Calculated properties

| formula | system | theory | remark | result |
|---|---|---|---|---|
| amorphous InZnO_x (In/Zn = 5/1) | In atom (bonded to 5 O; 3.78 Å from the defect) at interstitial H (charge +1; as a hydroxyl; nearest metals Zn at 2.3 Å, In at 2.4 Å, In at 2.4 Å, In at 2.6 Å and In at 3.7 Å) | HSE06 on r2SCAN geometries | such values missed their lab check, which had only other elements; a learned potential made the glass; the sign means little, as η is near 1 | ¹¹⁵In quadrupolar coupling constant C_Q 326 MHz |
| amorphous InZnO_x (In/Zn = 1/2) | In atom (bonded to 6 O; 3.89 Å from the defect) at interstitial H (charge -1; as H on metal; nearest metals Zn at 1.6 Å, Zn at 1.7 Å, Zn at 3.2 Å, Zn at 3.2 Å and Zn at 3.2 Å) | HSE06 on r2SCAN geometries | such values missed their lab check, which had only other elements; a learned potential made the glass; usually not the lowest form at this charge | ¹¹⁵In quadrupolar coupling constant C_Q 180 MHz |
| amorphous multicomponent oxide with In, Ga and Zn cations in a mole ratio of 5:1:6 | In atom (bonded to 5 O; 3.03 Å from the defect) at interstitial H (charge +1; as a hydroxyl; nearest metals In at 2.6 Å, In at 2.6 Å, Zn at 2.7 Å, Zn at 2.7 Å and In at 3.0 Å) | HSE06 on r2SCAN geometries | such values missed their lab check, which had only other elements; a learned potential made the glass | ¹¹⁵In quadrupolar coupling constant C_Q 332 MHz |
| amorphous InGaO_x (In/Ga = 1/2) | In atom (bonded to 5 O; 3.93 Å from the defect) at an O vacancy (charge +2; the missing O was bonded to 1 In and 2 Ga; nearest metals Ga at 2.1 Å, In at 2.1 Å, Ga at 2.2 Å, Ga at 2.6 Å and Ga at 3.4 Å) | HSE06 on r2SCAN geometries | such values missed their lab check, which had only other elements; a learned potential made the glass | ¹¹⁵In quadrupolar coupling constant C_Q -243 MHz |
| amorphous InZnO_x (In/Zn = 1/1) | In atom (with a share of the trapped electrons; neighbours O at 2.16, 2.26, 2.27, 2.29 and 2.29 Å; nearest metal Zn at 3.13 Å; 1.96 Å from the defect) at an O vacancy (charge 0; the missing O was bonded to 3 In; nearest metals In at 2.0 Å, In at 2.3 Å, In at 2.6 Å, Zn at 3.2 Å and Zn at 3.3 Å) | HSE06 on r2SCAN geometries | such values missed their lab check, which had only other elements; a learned potential made the glass; it may ionize in a larger cell | ¹¹⁵In quadrupolar coupling constant C_Q -95 MHz; EFG asymmetry parameter η 0.21 |
| amorphous InGaO_x (In/Ga = 1/1) | In atom (bonded to 6 O; to 7 O without the defect; 2.62 Å from the defect) at interstitial H (charge -1; as a hydroxyl; nearest metals Ga at 2.3 Å, Ga at 2.6 Å, In at 2.6 Å, Ga at 2.6 Å and In at 2.7 Å) | HSE06 on r2SCAN geometries | such values missed their lab check, which had only other elements; a learned potential made the glass; metals trap two of the electrons, and in HSE06 such forms are almost never as stable as charge +1; includes a lasting rearrangement of the glass | ¹¹⁵In quadrupolar coupling constant C_Q -191 MHz |
| amorphous multicomponent oxide with In, Ga and Zn cations in a mole ratio of 1:3:2 | In atom (bonded to 5 O and 1 H; to 6 O without the defect; 2.03 Å from the defect) at an O vacancy holding one H (charge +1; as H on metal; the missing O was bonded to 2 In, 1 Ga and 1 Zn; nearest metals In at 2.0 Å, Zn at 2.1 Å, In at 2.4 Å, Ga at 3.0 Å and Ga at 3.3 Å) | r2SCAN meta-GGA | such values missed their lab check, which had only other elements; a learned potential made the glass | ¹¹⁵In quadrupolar coupling constant C_Q 149 MHz; EFG asymmetry parameter η 0.47 |
| amorphous multicomponent oxide with In, Ga and Zn cations in a mole ratio of 3:1:1 | In atom (bonded to 5 O; to 6 O without the defect; 2.82 Å from the defect) at interstitial H (charge -1; as H on metal; nearest metals In at 1.8 Å, In at 2.2 Å, In at 2.8 Å, Ga at 3.6 Å and In at 3.6 Å) | r2SCAN meta-GGA | such values missed their lab check, which had only other elements; a learned potential made the glass; the structure isn't a minimum in HSE06; usually not the lowest form at this charge; includes a lasting rearrangement of the glass | ¹¹⁵In quadrupolar coupling constant C_Q 337 MHz; EFG asymmetry parameter η 0.71 |
| amorphous InGaO_x (In/Ga = 3/1) | In atom (bonded to 6 O at 2.08 to 2.44 Å), melt-quench model no. 8, without defects | r2SCAN with semicore states | such values missed their lab check, which had only other elements; a learned potential made the glass | ¹¹⁵In quadrupolar coupling constant C_Q 194 MHz |
| amorphous multicomponent oxide with In, Ga and Zn cations in a mole ratio of 2:1:3 | In atom (bonded to 5 O; 2.97 Å from the defect) at an O vacancy (charge 0; the missing O was bonded to 2 In and 1 Zn; nearest metals In at 2.0 Å, Zn at 2.3 Å, In at 2.6 Å, Zn at 2.6 Å and In at 3.0 Å) | HSE06 on r2SCAN geometries | such values missed their lab check, which had only other elements; a learned potential made the glass; it may ionize in a larger cell | ¹¹⁵In quadrupolar coupling constant C_Q -150 MHz |
| amorphous In-Zn oxide (In:Zn = 1:3) | In atom (with a share of the trapped electrons; neighbours O at 2.03, 2.17 and 2.18 Å; nearest metal Zn at 2.51 Å; 3.35 Å from the defect) at interstitial H (charge -1; as a hydroxyl; nearest metals Zn at 2.5 Å, Zn at 2.6 Å, Zn at 2.7 Å, Zn at 2.7 Å and In at 2.9 Å) | r2SCAN meta-GGA | such values missed their lab check, which had only other elements; a learned potential made the glass; it may ionize in a larger cell; metals trap two of the electrons, and in HSE06 such forms are almost never as stable as charge +1; includes a lasting rearrangement of the glass | ¹¹⁵In quadrupolar coupling constant C_Q -377 MHz; EFG asymmetry parameter η 0.59 |
| amorphous multicomponent oxide with In, Ga and Zn cations in a mole ratio of 2:1:1 | In atom (with a share of the trapped electrons; neighbours O at 2.12, 2.15, 2.18 and 2.29 Å; nearest metal Ga at 2.66 Å; 1.68 Å from the defect) at an O vacancy with one H 3.4 Å away (charge -1; as H on metal; the missing O was bonded to 3 In and 1 Zn; the metals nearest to the vacant site are Ga at 1.6 Å, In at 1.7 Å, In at 2.4 Å, Zn at 3.0 Å and In at 3.6 Å) | r2SCAN meta-GGA | such values missed their lab check, which had only other elements; a learned potential made the glass; metals trap two of the electrons, and in HSE06 such forms are almost never as stable as charge +1 | ¹¹⁵In quadrupolar coupling constant C_Q -205 MHz; EFG asymmetry parameter η 0.52 |
| amorphous multicomponent oxide with In, Ga and Zn cations in a mole ratio of 3:2:1 | In atom (bonded to 6 O; 2.48 Å from the defect) at an O vacancy (charge +2; the missing O was bonded to 3 In and 1 Zn; nearest metals In at 2.3 Å, In at 2.3 Å, Zn at 2.5 Å, In at 2.5 Å and Ga at 3.4 Å) | HSE06 on r2SCAN geometries | such values missed their lab check, which had only other elements; a learned potential made the glass; includes a lasting rearrangement of the glass | ¹¹⁵In quadrupolar coupling constant C_Q 269 MHz |
| amorphous multicomponent oxide with In, Ga and Zn cations in a mole ratio of 1:4:1 | In atom (bonded to 6 O; 3.28 Å from the defect) at an O vacancy holding one H (charge +1; as H on metal; the missing O was bonded to 1 In, 1 Ga and 2 Zn; nearest metals Zn at 1.9 Å, Zn at 1.9 Å, In at 2.2 Å, Ga at 2.5 Å and Ga at 3.6 Å) | r2SCAN meta-GGA | such values missed their lab check, which had only other elements; a learned potential made the glass; the sign means little, as η is near 1 | ¹¹⁵In quadrupolar coupling constant C_Q 257 MHz; EFG asymmetry parameter η 0.91 |
| am-In$_2$O$_3$ | In atom (bonded to 6 O; 2.62 Å from the defect) at interstitial H (charge -1; as H on metal; nearest metals In at 1.7 Å, In at 2.2 Å, In at 2.6 Å, In at 2.8 Å and In at 2.9 Å) | HSE06 on r2SCAN geometries | such values missed their lab check, which had only other elements; a learned potential made the glass; usually not the lowest form at this charge | ¹¹⁵In quadrupolar coupling constant C_Q -210 MHz |
| InGaZnO$_4$ in a low-density amorphous state at 4.75 g/cm³ | In atom (with a share of the trapped electrons; neighbours O at 2.12, 2.13, 2.25, 2.28 and 2.37 Å; nearest metal In at 2.80 Å; 2.38 Å from the defect) at an O vacancy with one H 3.0 Å away (charge -1; as H on metal; the missing O was bonded to 2 In and 1 Zn; the metals nearest to the vacant site are In at 1.4 Å, In at 2.4 Å, Zn at 2.6 Å, Ga at 3.1 Å and In at 3.7 Å) | r2SCAN meta-GGA | such values missed their lab check, which had only other elements; a learned potential made the glass; metals trap two of the electrons, and in HSE06 such forms are almost never as stable as charge +1 | ¹¹⁵In quadrupolar coupling constant C_Q 213 MHz; EFG asymmetry parameter η 0.59 |